First-principles data

- one N atom replacing one O atom in amorphous In-Ga-Zn oxide (In:Ga:Zn atomic ratio 2:1:1), average of 3 sites where the defect anion has 2 In and 2 Zn neighbors, Fermi level at the CBM, relative to ½N2 and ½O2: HSE06 (remark: a learned potential made the glass; not checked against measurements, and a related check on crystals missed; a single hole may be bound too weakly) energy required to form the defect in charge state 0 4.84 eV
- amorphous SiO2 film surface with an areal OH density of 4.1/nm², RuO4 adsorbed on a full inhibitor layer of methanesulfonic acid (bound by MeSO3H + OH* → CH3SO3* + H2O; 3.4 per nm²), 1.45 nm² surface unit cell: transition-state theory on optB88-vdW//r2SCAN+rVV10 (remark: not checked against measurements; one patch of a glass that a learned potential made; the slab has a lower form; with estimated vibrations) Arrhenius E_a for molecular desorption at 250 °C 0.48 eV, lg(k_des/s⁻¹), molecular desorption, T = 150 °C 9.7, lg(k_des/s⁻¹), molecular desorption, T = 250 °C 10.8, lg(k_des/s⁻¹), molecular desorption, T = 350 °C 11.5
- diffusion of H toward the bulk at the stepped Mo(321) surface, H_ads → H_sub for the weakest-bound of 8 adatoms per cell (14.4 atoms nm⁻²), minimum-energy sites, subsurface site taken within the first 2.15 Å, coadsorbates staying on the surface: BEEF-vdW on rescaled rev-vdW-DF2 geometries (remark: not checked against measurements) overall ΔE‡ (no ZPE correction) 0.82 eV
- monoclinic hafnium dioxide, Hf vacancy defect (v_Hf), net spin moment: 0 μB for charge -2, 1 μB for charge -3, metastable defect configuration for charge -3: r²SCAN (remark: one charge is never the lowest (negative U); one vibration describes it poorly; from an extrapolated curve; such barriers missed their lab check, and real ones can be far lower) electron capture barrier E_b (classical, CCD, initial charge state q = -2) 0.11 eV